Simulation summary

At the r²SCAN+SOC level, Ga2Al2NSb3 (space group Cm) shows a density of states within about 0.2 eV of the Fermi energy of 0.119 states/eV per atom.

According to PBEsol, BaTi2O5 (space group Pnma) (uniaxially strained by +1.6% along [010], zero transverse strain) has an electron band mass of 1.99 m_e.

According to r2SCAN, ZrTa4 (space group Fmmm) has a density of states within about 0.2 eV of the Fermi energy of 1.387 states/eV per atom.

According to MACE-MPA-0 (machine-learned potential), CrFeCo4Al2 (space group R-3m) has an E_f of -0.29 eV per atom.

At the r2SCAN level, GdSnO (space group P4/nmm) shows a net magnetic moment μ of 2.33 μB/atom.

At the SOGGA level, K4InBrCl4 (space group Cm) (biaxially strained by +2.4% in the (001) plane, cell otherwise fixed) shows a directionally averaged hole effective mass (harmonic mean) of 1.052 m_e.

According to MACE-MPA-0 (machine-learned potential), Ca2BiI (space group Imma) has a volume of 35.7 Å³/atom.

According to PBEsol, NiCo2Pd (space group P3m1) has a net magnetic moment μ of 1.07 μB/atom.